Calculated properties

Compound; Method; E_saddle (oxide) [eV]; Reaction energy (oxide surface) [eV]
SiH(iPr)2(NMe2), 200 °C; PBE-D3; 0.08; -0.67